Formula; Space group; System; Method; Remark; Yttrium-89 principal hyperfine coupling closest to zero [MHz]; ⁸⁹Y principal hyperfine coupling constant (intermediate in magnitude) [MHz]; Yttrium-89 principal hyperfine coupling of greatest magnitude [MHz]
monoclinic HfO₂; -; interstitial Cu adjacent to a substitutional Y impurity at the Hf site, charge -1, spin 1/2, about C1 symmetry, nucleus: Y with 7 O at 2.17 to 2.33 Å, part of the defect, 3.39 Å from the atom with the most spin; HSE06 hybrid DFT; "hardly checked against measurements for such a metal; this charge is never the stable one; the isotropic part lacks core polarization"; -0.01; 0.03; -0.17
ordered Hf₀.₅Zr₀.₅O₂; Pc, #7; substitutional Y impurity at the Hf site adjacent to a substitutional Al impurity at the Zr site, polar orthorhombic phase, Hf and Zr in alternate (001) planes, charge -1, spin 1/2, about C1 symmetry, nucleus: Y with 7 O at 2.14 to 2.43 Å, part of the defect, 2.43 Å from the atom with the most spin; HSE06 hybrid DFT; "this charge is never the stable one; the isotropic part lacks core polarization"; 0.16; 1.59; 1.71